Calculated properties

Ir on AlP(001) by r²SCAN => interfacial energy σ 0.68 J m-2
monolayer MoS₂ in contact with Ta(100) by r²SCAN+rVV10 (remark: the sheet didn't stay whole) => unrelaxed interfacial cleavage energy 4.007 J m-2, equilibrium interlayer distance deq 2.021 Å, WF of the contact 3.916 eV, shift of the vacuum level caused by the 2D overlayer 1.146 eV
HfS₂/BiClTe van der Waals heterostructure by r²SCAN+rVV10 with HSE06 band edges (remark: this method failed a lab check: barrier for holes) => band offset VBM(BiClTe) − VBM(HfS₂) 0.879 eV
interface of LaGaO₃ with KNbO₃, (001) orientation, at the in-plane lattice constant of SrTiO₃ by a dielectric-dependent hybrid + spin-orbit coupling => band offset VBM(LaGaO₃) − VBM(KNbO₃) -0.061 eV, calculated band gap of LaGaO₃ 5.777 eV, calculated band gap of KNbO₃ 2.983 eV
a-Sr₀.₆Zr₀.₄O₁.₀₂N₀.₂₅/GaN heterojunction by r²SCAN with hybrid band edges (remark: a learned potential made the glass; this method failed a lab check: barrier for electrons) => electron injection barrier 1.103 eV
interface of PbTiO₃ with KTaO₃, (001) orientation, at the in-plane lattice constant of PbTiO₃ by a dielectric-dependent hybrid + spin-orbit coupling (remark: this method failed a lab check: barrier for electrons) => band offset CBM(KTaO₃) − CBM(PbTiO₃) 0.113 eV
rhombohedral RbNdO₂(10-14) with a rhombohedral BaTiO₃(11-20) overlayer by r²SCAN+rVV10 => work of separation 0.68 J m-2, closest atomic contact across the interface 2.47 Å
cubic NbRh₃(110)/monoclinic Al₂O₃(100) stack by r²SCAN+rVV10 with HSE06 band edges (remark: this method failed a lab check: a barrier's change between two metals on one substrate) => n-type Schottky barrier height 2.50 eV, p-type Schottky barrier height 4.14 eV
Ag(111) on ZrO2(101) (tetragonal zirconia structure) by r²SCAN+rVV10 => interlayer distance at the interface 2.47 Å
tetragonal SrO₂(001)/tetragonal BaHCl(001) interface by r²SCAN+rVV10 with HSE06 band edges => band offset VBM(SrO₂) − VBM(BaHCl) 0.09 eV, band offset CBM(SrO₂) − CBM(BaHCl) 0.36 eV
trigonal CaMg₂Sb₂(0001)/tetragonal BaSrTi₂O₆(110) [perovskite (100)] interface by r²SCAN+rVV10 with HSE06 band edges => band offset VBM(CaMg₂Sb₂) − VBM(BaSrTi₂O₆) 3.42 eV, band offset CBM(CaMg₂Sb₂) − CBM(BaSrTi₂O₆) 1.29 eV
Fm-3m Co2FeAl(110) on P-4m2 AlInAs2(100) [zincblende (110)] by r²SCAN+rVV10 => closest atomic contact across the interface 2.29 Å, interface dipole Δ 0.21 eV
hexagonal SrIn₂P₂(10-10) with a hexagonal LaGa₂(10-12) overlayer by r²SCAN+rVV10 (remark: this method failed a lab check: work of separation) => work of separation 1.96 J m-2
tetragonal CdZnTe₂(100) [zincblende (110)]/orthorhombic BaH₂(001) interface by r²SCAN+rVV10 with HSE06 band edges => band offset VBM(CdZnTe₂) − VBM(BaH₂) 1.38 eV, band offset CBM(CdZnTe₂) − CBM(BaH₂) -0.97 eV
orthorhombic VB(010) with a cubic TiIr₃(100) overlayer by r²SCAN+rVV10 => work of separation 5.78 J m-2, closest atomic contact across the interface 2.32 Å, ΔΦ (TiIr₃ relative to VB) 1.11 eV
ScZn contact to c-BN(110) by r²SCAN with HSE06 band edges (remark: this method failed its lab check) => n-type Schottky barrier height 3.26 eV, p-type Schottky barrier height 2.53 eV